DFT results

According to ωB97M-V//ωB97X-D3(BJ), gaseous MgCpH (name: (cyclopentadienyl)hydridomagnesium) has a ΔE for cation relaxation from the neutral equilibrium structure of -0.39 eV.
At the optB88-vdW//rev-vdW-DF2 level, CH₂CHCCH adsorbed on the Mo (111) facet (remark: the same calculation in rev-vdW-DF2 missed its lab check on binding energies) shows a Gibbs adsorption energy within the harmonic approximation at 200 °C and 10 Pa of -2.42 eV, a Gibbs adsorption energy within the harmonic approximation at 300 °C and 10 Pa of -2.12 eV and a Gibbs adsorption energy within the harmonic approximation at 400 °C and 10 Pa of -1.82 eV.
According to PBEsol on rescaled r2SCAN geometries, a freestanding 1.76 nm thick membrane with (111) surface orientation, made of rhodium in Fm3̄m (slab of 8 atomic layers, ordered N adlayer (8 atoms/nm²) on the top surface, 300 K, transport along [101̄]) (remark: not checked against measurements; functionals differ widely on its moments) has a width-normalized ballistic conductance at ΔEF = -0.2 eV of 36.0 G₀/nm, a width-normalized ballistic conductance at ΔEF = -0.1 eV of 37.1 G₀/nm, a width-normalized ballistic conductance at ΔEF = +0.1 eV of 34.3 G₀/nm and a width-normalized ballistic conductance at ΔEF = +0.2 eV of 33.3 G₀/nm.
At the DFT (r2SCAN) level, substitutional phosphorus on the silicon site complexed with a native oxygen interstitial in α-quartz silica in P3₂21 (charge state +1) (remark: such values missed their lab check) shows a ΔEB(O 1s) relative to the perfect crystal (initial state, mean of 2 atoms 3.6 Å from the defect centre) of 0.57 eV, an initial-state chemical shift of the oxygen 1s binding energy for one atom 3.9 Å from the centre of the defect, referenced to the perfect lattice of 0.83 eV and an initial-state chemical shift of the oxygen 1s binding energy for one atom 4.1 Å from the centre of the defect, referenced to the perfect lattice of 0.78 eV.
According to r2SCAN on HSE06 geometries, a vacancy of Al next to interstitial H in wurtzite AlN in P63mc (charge +1, spin 3/2, about Cs symmetry, nucleus: N with 4 Al at 1.89 Å, 2.88 Å from the atom with the most spin, mean of 2 alike) (remark: a state with opposed spins is lower; the ground state is unsure) has a ¹⁴N NQCC of 0.23 MHz and a ∫(ρ↑ − ρ↓) dV over the atom's Voronoi cell of 0.051 electrons.
According to hybrid DFT (HSE06), interstitial hydrogen in 4H-silicon carbide (ground-state structure at each charge state q) (remark: not checked against measurements) has a (1+/1−) transition level above the valence band of 1.77 eV, a pressure coefficient of the (+1/-1) charge transition level with respect to the valence band edge of 2 meV/GPa and a pressure coefficient of EC − ε(+1/-1) of 0 meV/GPa.
According to hybrid DFT (HSE06), substitutional aluminum on the silicon site complexed with interstitial oxygen in beta-silicon nitride (charge 0, spin 1/2, about C1 symmetry, nucleus: Si with 4 N at 1.72 to 1.74 Å, 3.07 Å from the atom with the most spin) (remark: the isotropic part lacks core polarization) has a ²⁹Si isotropic hyperfine coupling constant of 12.5 MHz and a b(²⁹Si) (A∥ = a + 2b) of -0.32 MHz.
At the r2SCAN+rVV10 level, the band of the bend of CH bonded to two C and Hf (mixed with the C-C stretch of CH bonded to two C and Hf; the 4th highest in wavenumber of 8 such; 3 modes per cell) at the reacting site after the step O-H* + Hf(MeCp)2Me(OMe) → O-Hf(MeCp)2(OMe)* + CH4 on hydroxylated α-Al₂O₃(0001) surface with 15.3 bridging OH groups per nm² (1.4 nm² per periodic cell) (remark: the product may have lower forms) shows a relative weight of the specified vibration in the band of 63 %.
According to DFT (r2SCAN), a Zn atom (bonded to 5 O; 2.58 Å from the defect) at an O vacancy holding two H (charge 0; as two H on metals; the missing O was bonded to 4 In; nearest metals In at 2.1 Å, In at 2.2 Å, In at 2.2 Å, In at 2.3 Å and Zn at 3.5 Å) in amorphous In-Zn oxide (In:Zn = 1:1) (remark: such values missed their lab check; a learned potential made the glass) has an electric quadrupole interaction constant C_Q(⁶⁷Zn) of -8.6 MHz and an asymmetry parameter η of the electric field gradient tensor of 0.88.
According to HSE06 on r2SCAN geometries, a Zn atom (bonded to 4 O; 2.94 Å from the defect) at an O vacancy holding one H (charge +1; as H on metal; the missing O was bonded to 1 In and 2 Zn; nearest metals Zn at 1.8 Å, In at 2.0 Å, Zn at 2.8 Å, Zn at 2.9 Å and Zn at 3.0 Å) in amorphous In-Ga-Zn oxide (In:Ga:Zn = 1:1:2) (remark: such values missed their lab check; a learned potential made the glass) has an electric quadrupole interaction constant C_Q(⁶⁷Zn) of -21.0 MHz.
At the optB88-vdW//rev-vdW-DF2 level, cyclo[CH(SiI3)CHCHCHCH] adsorbed on Si-terminated C49-TiSi2(021) (axes a < c < b) (remark: the same calculation in rev-vdW-DF2 missed its lab check) shows an adsorption energy (negative values indicate binding) of -1.42 eV and an E_form using HI, SiH₄, CH₄ and H₂ gases as references of 2.29 eV.
According to PBE0-D3(BJ)//ωB97X-D3(BJ), dissociative electron ionisation of an isolated RuF(NH₂) molecule into RuF⁺, neutral NH₂ and 2 outgoing electrons (remark: not checked against measurements) has a thermodynamic threshold energy at 0 K of 11.58 eV.